Simulation summary

* individual Ga atom on an uncovered InP(110) substrate: r²SCAN+rVV10 nearest-neighbour distance to P at the saddle point for the most facile hop 2.61 Å, z_TS − z_top(clean) for the lowest-barrier hop 1.29 Å, Bader charge at the transition state for the most favourable hop 0.32 e, unsigned Hirshfeld spin moment of the adatom in the transition state for the easiest hop 0.40 μB